the aqueous cleavage of the Ge-H bond of Ge(GeH3)3-H (a cluster model of germanium) by OH⁻ with N(CH3)4⁺, 3 further explicit waters, etchant at 1 mol/L, its parts already together, direct path with no adduct; LC-ωPBE-D3(BJ)/SMD//B3LYP-D4 (remark: this method missed its lab check; no saddle was found, so a constrained structure stands in for it; in ωB97M-V/SMD it lies below a neighboring minimum, so is no barrier from that side); TS1 Gibbs energy minus the sum of the isolated reactant Gibbs energies (Ge-O formation, Ge-H scission, T = 25 °C) 113.1 kJ/mol
aqueous cleavage of the Si-O bond of Si(OSi(OH)3)2F-OSi(OH)3 (a cluster model of SiO2) by OH⁻, with 3 extra explicit water molecules and 1 M etchant, via an associative route; PBE0-D3(BJ)/SMD//B3LYP-D4 (remark: this method missed its lab check; no saddle was found, so a constrained structure stands in for it); first transition-state free energy referenced to the reactants at infinite separation (silicon–oxygen bond formation, 25 °C) 6.7 kJ/mol
the aqueous oxidation of the Ge-Ge bond of Ge(OGeH3)(GeH3)2-GeH3 (a cluster model of germanium under its native oxide) by HO2⁻, 3 further explicit waters, etchant at 1 mol/L, multistep oxidation; PBE0-D3(BJ)/SMD//B3LYP-D4 (remark: this method missed its lab check; no saddle was found, so a constrained structure stands in for it); first transition-state free energy referenced to the reactants at infinite separation (germanium–oxygen bond formation, 25 °C) 26.0 kJ/mol
the aqueous cleavage of the Ge-O bond of Ge(OH)F2-OSiH3 (a cluster model of SiGe's oxide) by HF, 3 further explicit waters, etchant at 1 mol/L, associative path; ωB97M-V/SMD//B3LYP-D4 (remark: this method missed its lab check); Gibbs activation energy ΔG‡ of TS1 measured from the separate reactants (2 H transfers with formation of the Ge-F bond, 25 °C) 21.8 kJ/mol; free energy of intermediate 1 (adduct) at 25 °C with respect to the separated reactants -11.9 kJ/mol; G(TS2) − G(separated reactants) for the Ge–O bond-forming and H-transfer step at 25 °C 1.6 kJ/mol; second-intermediate free energy referenced to the free reactants (adduct, 25 °C) -32.0 kJ/mol; free energy at 25 °C of the third activated complex (2 hydrogen transfers) with the separated reactants taken as zero -9.1 kJ/mol; Int3 adduct free energy vs. free reactants (25 °C) -15.4 kJ/mol
Si-Si bond oxidation of SiH(OSiH3)2-SiH3 (cluster model of silicon's native oxide) by H2O2 with NH3 in aqueous solution, stepwise oxidation by 1 molar preassociated etchant with 3 added explicit waters; LC-ωPBE-D3(BJ)/SMD//B3LYP-D4 (remark: this method missed its lab check; no saddle was found, so a constrained structure stands in for it); first transition-state free energy referenced to the reactants at infinite separation (silicon–oxygen bond formation, 25 °C) 58.1 kJ/mol
aqueous cleavage of the B-O bond of BF2-OSi(OH)3 (a cluster model of borosilicate glass) by HO2⁻ (keeping its O-O bond), with 3 extra explicit water molecules and 1 M etchant, via an associative route; ωB97M-V/C-PCM//B3LYP-D4 (remark: this method missed its lab check; no saddle was found, so a constrained structure stands in for it); Gibbs activation energy ΔG‡ of TS1 measured from the separate reactants (2 H transfers with formation of the B-O bond, 25 °C) -20.5 kJ/mol; free energy at 25 °C of the third activated complex (cleavage of the B-O bond) with the separated reactants taken as zero -8.3 kJ/mol
the aqueous oxidation of the Ge-Ge bond of Ge(GeH3)(OH)2-GeH3 (a cluster model of germanium) by H2SO5, 3 further explicit waters, etchant at 1 mol/L, its parts already together, multistep oxidation; LC-ωPBE-D3(BJ)/SMD//B3LYP-D4 (remark: this method missed its lab check; no saddle was found, so a constrained structure stands in for it); Gibbs energy of activation for TS1 measured from the separated reactants (Ge-O formation and H transfer, 25 °C) 54.7 kJ/mol
breaking of the Si-O bond in a cluster model of SiO2, SiF3-OSiH3, on reaction with F⁻ in the aqueous phase, with 1 more explicit water and 1 M etchant, adduct-forming associative path; ωB97M-V/C-PCM//B3LYP-D4 (remark: this method missed its lab check; no saddle was found, so a constrained structure stands in for it; with so few waters the separated reactants lie too high, so the etchant seems too reactive); Gibbs energy of activation for TS1 measured from the separated reactants (Si-O formation and H transfer, 25 °C) 24.9 kJ/mol
Ge-Ge scission by HF2⁻(aq) (Ge model cluster: Ge(OH)2F-GeH3), with 3 extra explicit water molecules and 1 M etchant, via an associative route; LC-ωPBE-D3(BJ)/SMD//B3LYP-D4 (remark: this method missed its lab check; the vibrations don't confirm a saddle); first transition-state free energy referenced to the reactants at infinite separation (germanium–fluorine bond formation, 25 °C) 31.9 kJ/mol
H2O2/NH3 oxidation of the Ge-Ge bond in Ge(GeH3)2(OH)-GeH3, a cluster model of germanium, in water, stepwise oxidation by 1 molar preassociated etchant with 3 added explicit waters; LC-ωPBE-D3(BJ)/SMD//B3LYP-D4 (remark: this method missed its lab check; in ωB97M-V/SMD it lies below a neighboring minimum, so is no barrier from that side); Gibbs energy of activation for TS1 measured from the separated reactants (Ge-O formation and H transfer, 25 °C) 32.8 kJ/mol
the aqueous oxidation of the Si-Si bond of Si(SiH3)(OH)2-SiH3 (a cluster model of silicon) by H2O2, 4 further explicit waters, etchant at 1 mol/L, multistep oxidation; LC-ωPBE-D3(BJ)/SMD//B3LYP-D4 (remark: this method missed its lab check; in ωB97M-V/SMD it lies below a neighboring minimum, so is no barrier from that side); Gibbs energy of activation for TS1 measured from the separated reactants (Si-O formation and H transfer, 25 °C) 68.9 kJ/mol
wet-etch step in which HF in water breaks the Si-Ge bond of the SiGe cluster model SiF3-Ge(SiH3)3, with 3 extra explicit water molecules and 1 M etchant, via an associative route; r2SCAN-D4/SMD//B3LYP-D4 (remark: this method missed its lab check; in ωB97M-V/SMD it lies below a neighboring minimum, so is no barrier from that side); Gibbs energy of activation for TS1 measured from the separated reactants (Si-F formation and H transfer, 25 °C) 24.0 kJ/mol; free energy of the third transition state (Si–O bond forming, hydrogen transfer) with respect to the isolated reactants at 25 °C 38.0 kJ/mol